Computed values

[r²SCAN+rVV10] RaPb2Sb2 (R-3m): ΔE_hull = 0.0 meV per atom, E_coh = 3.24 eV/atom, density ρ = 7.83 g/cm³, formation energy with SOC = -0.516 eV/atom
[r²SCAN] Os2Al3 (I4/mmm), (001) surface, ending in Al over Os: E_vac − E_F = 3.22 eV
[r²SCAN] ThCr2Si2-type TbIr2Si2 (101), top layer a half layer of Tb, then Ir: mean in-plane tensile surface stress = 0.6 N/m
[r²SCAN+rVV10 with HSE06 band edges] indium(III) selenide (Imm2), substitutional Cr on the In site: free-to-bound emission linewidth at 300 K (hole capture in charge state -1) = 0.24 eV